Simulation summary

With B2GP-PLYP-D3(BJ)//ωB97X-D3(BJ), we obtain for gaseous SiF2Br (name: bromodifluorosilyl radical) (remark: not checked against measurements) a vertical ionization energy of 9.74 eV, a vertical electron affinity of 1.76 eV, an adiabatic electron affinity of 2.68 eV and an anion vertical detachment energy of 3.51 eV. Calculations on gaseous AlH2(nBu) (name: butyldihydridoaluminium) with ωB97M-V//ωB97X-D3(BJ) yield a vertical ionization energy of 9.56 eV and an adiabatic ionization energy of 8.57 eV. Calculations on gaseous OsCl (name: osmium monochloride) with PBE0-D3(BJ)//ωB97X-D3(BJ) (remark: not checked against measurements; includes a large, rough spin-orbit shift) yield a vertical ionization energy of 8.50 eV, an adiabatic ionization energy of 8.49 eV, a vertical electron affinity of 1.55 eV and an adiabatic electron affinity of 1.73 eV. Calculations on gaseous Ni(CO)3(PF3) (name: tricarbonyl(trifluorophosphine)nickel) with B2GP-PLYP-D3(BJ)//ωB97X-D3(BJ) (remark: not checked against measurements; the double hybrid and the other functionals disagree) yield a vertical ionization energy of 10.70 eV and an adiabatic ionization energy of 10.22 eV.